First-principles data

| formula | system | method | remark | result |
|---|---|---|---|---|
| nitrogen ingress at the Co/Si-terminated (100) face of CoSi | 1.3 N/nm², most stable surface site → most stable subsurface site within the top 2.15 Å | RPBE + harmonic transition-state theory on rescaled rev-vdW-DF2 geometries and vibrations | not checked against measurements | lg(k/s⁻¹) at 200 °C -10.8; lg(k/s⁻¹) at 300 °C -6.7; lg(k/s⁻¹) at 400 °C -3.8 |
| amorphous GeO$_2$ network | reaction Ge-O + HBr → Ge-Br + H-O of one molecule with one Ge-O bond, one bond chosen as representative, 1.74 Å long, coordination 4 O at the attacked Ge and 2 Ge at the leaving O, angle at that O 127° | transition-state theory on r²SCAN+rVV10 | not checked against measurements; a learned potential made the glass; may be several orders of magnitude too high; rough, as the saddle's unstable mode wasn't resolved; the attacked bond doesn't fully break; a higher saddle may lie on the way; no tunnelling or back reaction | log10 of the rate constant in s⁻¹ from the pre-reaction complex at 25 °C -9.0; log10(r/s⁻¹) for the per-bond rate r at 25 °C and an equilibrium gas pressure of 1 bar -9.1 |
| F penetration into Ir(111) | the most weakly bound atom of an adsorbed layer of 5.2 F atoms/nm² (3 per cell), with the others left on the surface, from its most stable site on the surface to that 2.15 to 4.3 Å deep | RPBE + harmonic transition-state theory on rescaled rev-vdW-DF2 geometries and vibrations | not checked against measurements; metastable, as a structure with another adatom moved lies lower; rough, as the saddle is mainly a motion of other atoms; the saddle leads to a state with a displaced host atom; the saddle leads to a state with another adatom moved | lg(k/s⁻¹) at 200 °C -58.3; lg(k/s⁻¹) at 300 °C -46.0; lg(k/s⁻¹) at 400 °C -37.4 |
| outward diffusion of F at the Si-terminated tetragonal MoSi2(112) surface | the most weakly bound atom of an adsorbed layer of 9.7 F atoms/nm² (8 per cell), with the others left on the surface, from its most stable site up to 2.15 Å deep to that on the surface | r²SCAN+rVV10 + harmonic transition-state theory on rescaled rev-vdW-DF2 geometries and vibrations | not checked against measurements; a whole plane shifted sideways, so it may depend on the slab's size; a lower route may have been missed; rough, as the saddle is mainly a motion of other atoms | lg(k/s⁻¹) at 200 °C 4.0; lg(k/s⁻¹) at 300 °C 5.6; lg(k/s⁻¹) at 400 °C 6.7 |
| amorphous Si$_4$O$_5$N$_2$ network | reaction Si-N + HBr → Si-Br + H-N of one molecule with one Si-N bond, single representative site, d(Si–N) = 1.73 Å, attacked Si coordination: 2 O + 2 N, leaving N coordination: 3 Si, ∠Si–N–Si = 123° and 125° to the breaking bond | transition-state theory on r²SCAN+rVV10 | not checked against measurements; a learned potential made the glass; may be several orders of magnitude too high; rough, as the saddle's unstable mode wasn't resolved; the attacked bond doesn't fully break; no tunnelling or back reaction | log10 of the rate constant in s⁻¹ from the pre-reaction complex at 25 °C 3.1; log10(r/s⁻¹) for the per-bond rate r at 25 °C and an equilibrium gas pressure of 1 bar -20.4 |
| outward diffusion of O at the Co/Si-terminated CoSi2(110) surface | the most weakly bound atom of an adsorbed layer of 9.9 O atoms/nm² (8 per cell), with the others left on the surface, from its most stable site 2.15 to 4.3 Å deep to that up to 2.15 Å deep | RPBE + harmonic transition-state theory on rescaled rev-vdW-DF2 geometries and vibrations | not checked against measurements | lg(k/s⁻¹) at 200 °C 5.9; lg(k/s⁻¹) at 300 °C 7.2; lg(k/s⁻¹) at 400 °C 8.0 |
| amorphous Hf$_2$Si$_2$O$_5$N$_2$ network | reaction Hf-N + H2 → Hf-H + H-N of one molecule with one Hf-N bond, representative scissile bond of 2.41 Å, attacked Hf center bearing 5 O and 3 N, departing N bearing 2 Si and 2 Hf, angled 90°, 97° and 129° from that bond | transition-state theory on r²SCAN+rVV10 | not checked against measurements; a learned potential made the glass; other bonds change too; may be several orders of magnitude too high; the search is unsure in glasses with a metal; rough, as the saddle's unstable mode wasn't resolved; the attacked bond doesn't fully break; the product is barely a minimum; no tunnelling or back reaction | log10 of the rate constant in s⁻¹ from the pre-reaction complex at 25 °C -20.2; log10(r/s⁻¹) for the per-bond rate r at 25 °C and an equilibrium gas pressure of 1 bar -35.9 |
| fluorine ingress at the Al/Ru-terminated (110) face of RuAl | F_ads → F_sub for the weakest-bound of 4 adatoms per cell (5.3 atoms nm⁻²), minimum-energy sites, subsurface site taken within the first 2.15 Å, coadsorbates staying on the surface | BEEF-vdW + harmonic transition-state theory on rescaled rev-vdW-DF2 geometries and vibrations | not checked against measurements | lg(k/s⁻¹) at 200 °C -32.7; lg(k/s⁻¹) at 300 °C -24.8; lg(k/s⁻¹) at 400 °C -19.3 |
| inward sulfur diffusion at ZrSi$_2$(021) (Si-terminated) | axis convention c < a < b, 1.6 atoms/nm² of S, most stable adsorption site to most stable site at depth ≤ 2.58 Å | RPBE + harmonic transition-state theory on rescaled rev-vdW-DF2 geometries and vibrations | not checked against measurements | lg(k/s⁻¹) at 200 °C -38.0; lg(k/s⁻¹) at 300 °C -29.2; lg(k/s⁻¹) at 400 °C -23.0 |
| H diffusing outward at the Ni(111) surface in the ferromagnetic state | the weakest-bound atom of a 14.7 H atoms/nm² adlayer (7 per cell), others kept on the surface, from its most stable site 2.15–4.3 Å deep to its most stable site within 2.15 Å below the surface, tunnelling neglected | BEEF-vdW + harmonic transition-state theory on rescaled rev-vdW-DF2 geometries and vibrations | not checked against measurements | lg(k/s⁻¹) at 200 °C 7.8; lg(k/s⁻¹) at 300 °C 8.7; lg(k/s⁻¹) at 400 °C 9.4 |
| outward diffusion of S at the Si/Ti-terminated TiSi(210) surface | axes b < c < a, 1.0 S atoms/nm², from its most stable site up to 2.15 Å deep to that on the surface | rev-vdW-DF2 + harmonic transition-state theory | not checked against measurements; metastable, as a structure with a displaced host atom lies over 1 eV lower; the saddle leads to a state with a displaced host atom | lg(k/s⁻¹) at 200 °C 10.9; lg(k/s⁻¹) at 300 °C 11.2; lg(k/s⁻¹) at 400 °C 11.5 |
| N diffusing outward at the Cu(100) surface | 3 N* per cell, areal density 5.1 nm⁻², weakest-binding N emerging from its minimum-energy site ≤ 2.15 Å deep to its minimum-energy surface site, other N* staying adsorbed | RPBE + harmonic transition-state theory on rescaled rev-vdW-DF2 geometries and vibrations | not checked against measurements | lg(k/s⁻¹) at 200 °C 8.0; lg(k/s⁻¹) at 300 °C 8.9; lg(k/s⁻¹) at 400 °C 9.5 |
| outward transport of nitrogen atoms at the NbSi$_2$ (10$\bar{1}$2) facet terminated by silicon | 1.0 N/nm², subsurface (≤ 2.15 Å deep) → surface, most stable site of each | BEEF-vdW + harmonic transition-state theory on rescaled rev-vdW-DF2 geometries and vibrations | not checked against measurements | lg(k/s⁻¹) at 200 °C 8.1; lg(k/s⁻¹) at 300 °C 9.0; lg(k/s⁻¹) at 400 °C 9.6 |
| outward N diffusion at the Si/Ti-terminated (131) facet of C54-TiSi$_2$ | axes a < b < c, the most weakly bound atom of an adsorbed layer of 5.4 N atoms/nm² (4 per cell), with the others left on the surface, from its most stable site 2.15 to 4.3 Å deep to that up to 2.15 Å deep | rev-vdW-DF2 + harmonic transition-state theory | not checked against measurements | lg(k/s⁻¹) at 200 °C -0.3; lg(k/s⁻¹) at 300 °C 2.1; lg(k/s⁻¹) at 400 °C 3.7 |
| P diffusing outward at the Rh(111) surface | 1.8 P atoms/nm², from the most stable site 2.15–4.3 Å below the surface to the most stable surface site | BEEF-vdW + harmonic transition-state theory on rescaled rev-vdW-DF2 geometries and vibrations | not checked against measurements; the saddle leads to a state with a displaced host atom | lg(k/s⁻¹) at 200 °C 5.4; lg(k/s⁻¹) at 300 °C 6.8; lg(k/s⁻¹) at 400 °C 7.7 |
| Cl penetration into Ru(0001) | Cl at 1.7 atoms/nm², initial state the most stable surface site, final state the most stable site 2.15–4.3 Å beneath the surface | rev-vdW-DF2 + harmonic transition-state theory | not checked against measurements; rough, as the saddle is mainly a motion of other atoms; the saddle leads to a state with a displaced host atom | lg(k/s⁻¹) at 200 °C -85.2; lg(k/s⁻¹) at 300 °C -68.2; lg(k/s⁻¹) at 400 °C -56.3 |
| amorphous SrTiO$_3$ network | reaction Sr-O + NH3 → Sr-NH2 + H-O of one molecule with one Sr-O bond, one representative site: d(Sr–O) = 2.5 Å, attacked Sr neighbors 8 O, leaving O neighbors 1 Ti + 3 Sr, ∠Sr–O–X = 94°, 106°, 114° from this bond | transition-state theory on r²SCAN+rVV10 | not checked against measurements; a learned potential made the glass; other bonds change too; the search is unsure in glasses with a metal; no tunnelling or back reaction | log10 of the rate constant in s⁻¹ from the pre-reaction complex at 400 °C 8.1; log10(r/s⁻¹) for the per-bond rate r at 400 °C and an equilibrium gas pressure of 1 bar -6.5; log10 of the rate constant in s⁻¹ from the pre-reaction complex at 900 °C 10.6; log10(r/s⁻¹) for the per-bond rate r at 900 °C and an equilibrium gas pressure of 1 bar -1.3 |
| outward diffusion of H at the Mo(100) surface | the most weakly bound atom of an adsorbed layer of 10.1 H atoms/nm² (8 per cell), with the others left on the surface, from its most stable site 2.15 to 4.3 Å deep to that up to 2.15 Å deep, no tunneling | BEEF-vdW + harmonic transition-state theory on rescaled rev-vdW-DF2 geometries and vibrations | not checked against measurements | lg(k/s⁻¹) at 200 °C 11.1; lg(k/s⁻¹) at 300 °C 11.5; lg(k/s⁻¹) at 400 °C 11.8 |
| inward diffusion of F at the Ni-terminated δ-Ni$_2$Si(100) surface | b < a < c setting, least strongly bound atom of a 5.7 nm⁻² F adlayer (3/cell), the rest staying adsorbed, lowest-energy surface site → lowest-energy site ≤ 2.15 Å deep | BEEF-vdW + harmonic transition-state theory on rescaled rev-vdW-DF2 geometries and vibrations | not checked against measurements; the saddle leads to a state with another adatom moved | lg(k/s⁻¹) at 200 °C -21.0; lg(k/s⁻¹) at 300 °C -15.1; lg(k/s⁻¹) at 400 °C -11.1 |
| amorphous In$_2$O$_3$ network | reaction In-O + NH3 → In-NH2 + H-O of one molecule with one In-O bond, at one 2.1 Å bond chosen for a low-lying TS, where the attacked In has 5 O neighbors and the leaving O has 4 In, at 109°, 122° and 123° to the bond | transition-state theory on r²SCAN+rVV10 | not checked against measurements; a learned potential made the glass; other bonds change too; the search is unsure in glasses with a metal; includes the molecule's move from another atom, where it may react more easily; leaves out any barrier to the bond's final parting; no tunnelling or back reaction | log10 of the rate constant in s⁻¹ from the pre-reaction complex at 400 °C 12.5; log10 of the rate constant in s⁻¹ from the pre-reaction complex at 900 °C 12.8 |
| inward chlorine diffusion at ScSi(010) (Sc-terminated) | axes c < a < b, 1.7 Cl atoms/nm², from its most stable site on the surface to that 2.15 to 4.3 Å deep | rev-vdW-DF2 + harmonic transition-state theory | not checked against measurements; the saddle leads to a state with a displaced host atom | lg(k/s⁻¹) at 200 °C -48.9; lg(k/s⁻¹) at 300 °C -38.2; lg(k/s⁻¹) at 400 °C -30.8 |
| outward transport of hydrogen atoms at the Al$_3$Ta (110) facet terminated by aluminum | 1.4 H atoms per nm², from the lowest-energy site 2.15–5 Å below the surface to the lowest-energy site up to 2.15 Å below it, without tunneling | RPBE + harmonic transition-state theory on rescaled rev-vdW-DF2 geometries and vibrations | not checked against measurements | lg(k/s⁻¹) at 200 °C 9.3; lg(k/s⁻¹) at 300 °C 9.9; lg(k/s⁻¹) at 400 °C 10.4 |
| inward diffusion of O at the Si/Ti-terminated Ti5Si3(0001) surface | 2.1 O atoms/nm², from its most stable site up to 2.15 Å deep to that 2.15 to 4.3 Å deep | rev-vdW-DF2 + harmonic transition-state theory | not checked against measurements | lg(k/s⁻¹) at 200 °C -15.3; lg(k/s⁻¹) at 300 °C -10.4; lg(k/s⁻¹) at 400 °C -7.0 |
| amorphous HfAl$_2$O$_5$ network | reaction Al-O + H2 → Al-H + H-O of one molecule with one Al-O bond, breaking one 1.66 Å bond, chosen for its low saddle-point energy, between an attacked Al with 4 O ligands and a leaving O linking 2 Al at an angle of 139° | transition-state theory on r²SCAN+rVV10 | not checked against measurements; a learned potential made the glass; other bonds change too; the search is unsure in glasses with a metal; the attacked bond doesn't fully break; no tunnelling or back reaction | log10 of the rate constant in s⁻¹ from the pre-reaction complex at 400 °C 6.2; log10(r/s⁻¹) for the per-bond rate r at 400 °C and an equilibrium gas pressure of 1 bar -4.8; log10 of the rate constant in s⁻¹ from the pre-reaction complex at 900 °C 8.7; log10(r/s⁻¹) for the per-bond rate r at 900 °C and an equilibrium gas pressure of 1 bar -0.2 |